crystal & space group & case & functional & remark & result \\
\hline
(10$\bar{1}$0)-oriented Zr$_3$Ir$_2$RhGa$_3$ surface & P$\bar{6}$2m, no. 189 & 18.6 Å film & r2SCAN+SOC & doubtful & electronic DOS in a window of about ±0.2 eV centered on the Fermi energy 0.559 states/eV per atom \\
CsRb$_3$Cu$_2$As$_2$ & Pm, no. 6 & point defect V$_\text{Rb}^{×}$ (next to 4 As, 2 Cs, 4 Cu and 5 Rb), 32-atom cell & N12 & doubtful: the moment doesn't fit the electron count, so bands are partly filled on this k-mesh & total magnetic moment per cell 0.893 μ_B; maximum local spin moment 0.055 μ_B \\